Calculated properties

compound; space group; system; theory; remark; result
LiBa2CuP2; P-6m2; -; HISS; -; calculated bandgap energy 1.3 eV
ordered AlP0.5As0.5; No. 122; (110) face, 3.9 Å film; HSE06; -; surface formation energy 0.7 J/m²
Pb4Mg2S3Se3; No. 1; S-site Cl (site 2 of 3), 1 in 6; PET-OMat-S (machine-learned potential); -; substitution energy -0.5 eV
MoNbS2Se2; No. 12; -; LDA; -; calculated bandgap energy 0.0 eV
Ti2CoS4; No. 12; (100) face, 16.4 Å film; MACE-MPA-0 (machine-learned potential); -; surface formation energy 2.0 J/m²
MoWS2Te2; No. 10; -; PET-OMAD-S+D3(BJ) (machine-learned potential); -; lowest optical phonon frequency at Γ (imaginary shown as negative) 32.92 1/cm
SrNbO3; Pnma; -; r²SCAN; -; density of states N(E) averaged over approximately E_F ± 0.4 eV 0.275 states/eV per atom
CdSiN2; No. 33; (010) face, 6.7 Å film; HSE06; -; E_vac − E_VBM 6.2 eV
Ge2PtS2Te2; No. 12; 2D form, 1 layer; LDA; -; E_vac − E_VBM 5.9 eV
Ca2AsI; No. 166; (11-20) face, 6.5 Å film; PBEsol; -; electron affinity (EA) 2.9 eV
BaZnO2; Pna21; (010) surface, 3.7 Å film; PBEsol+D3(BJ); -; E_vac − E_VBM 3.1 eV
L12 Fe3Pt; Pm-3m; In substituting for Fe, 1 in 24; BEEF-vdW; doubtful: it includes the strain energy of another functional's geometry; substitution energy 0.2 eV